Computed values

compound & symmetry & case & method & remark & result \\
\hline
Ga2NiSc(001) & Cmcm, #63 & 6.4 Å thick & HSE06 hybrid DFT & doubtful: it includes the strain energy of another functional's geometry & specific surface energy 1.86 J/m² \\
NaGeP & P63mc, #186 & - & PET-OMAD-S (machine-learned potential) & - & average volume per atom 21.3 A^3/atom \\
In3Sc2Sr(101) & P4/mmm, #123 & 10.4 Å thick & DFT (PBEsol) & - & density of states within about 0.2 eV of the Fermi energy 0.787 states/eV per atom \\
Ba & - & film, in (0001) orientation,, ca. 14 Å thick & DFT (PBEsol) & - & density of states within about 0.2 eV of the Fermi energy 1.782 states/eV per atom \\
SrIn5 & F-43m & - & DFT (PBEsol) & - & density of states within about 0.4 eV of the Fermi energy 0.558 states/eV per atom \\
Ta2CN & P-3m1 & P substituting for N, 1 in 8 & DFT (PBEsol) & - & substitution energy 2.06 eV \\
AlGaSe3 & - & neutral Al-on-Ga antisite defect in a sheet, 30 atoms per supercell, pure elements as reference & HSE06 hybrid DFT & - & ΔEf -0.71 eV \\
Ti3Sn & Pm-3m & As substituting for Sn, 1 in 8 & r2SCAN+D3(BJ)-ATM & - & density of states within about 0.4 eV of the Fermi energy 1.288 states/eV per atom \\
Sn3Cu2Au & P-3m1, #164 & - & PET-MAD-S 1.6 (machine-learned potential) & - & polycrystalline shear modulus in the Voigt-Reuss-Hill approximation 27.99 GPa; Young's modulus (Voigt–Reuss–Hill average) 75.48 GPa; elastic stiffness c11 111.4 GPa; elastic stiffness c12 75.68 GPa; elastic stiffness c13 54.88 GPa; elastic stiffness c33 154.9 GPa \\
GdSeO3Cl(010) & Pnma, #62 & 10.5 Å thick & DFT (PBEsol) & - & net spin moment 1.17 μB per atom \\
Pt7Cu4 & P-1 & (010) surface, 9.2 Å film & r2SCAN+SOC & - & work function 5.10 eV \\
GaCu2Y2(100) & C2/c, #15 & 9.1 Å thick & optPBE-vdW & doubtful: it includes the strain energy of another functional's geometry & specific surface energy 1.20 J/m² \\
PdV2(100) & P4/nmm, #129 & 7.4 Å thick & r2SCAN+D3(BJ) & doubtful & work function 3.96 eV \\
Ga4CoIr2 & R-3m, #166 & neutral Ir-on-Co antisite defect, cell size N_atoms = 28 & HSE06 hybrid DFT & - & density of states within about 0.4 eV of the Fermi energy 0.374 states/eV per atom \\
BiSb3S6 & P21/m, #11 & Zn on the Sb site (site 1 of 3), 1/12 substitution & r2SCAN meta-GGA & - & substitution energy -0.12 eV \\
GaIn4PSb4 & Cm, #8 & - & PET-OMat-S+D3(BJ) (machine-learned potential) & - & formation energy -0.06 eV per atom \\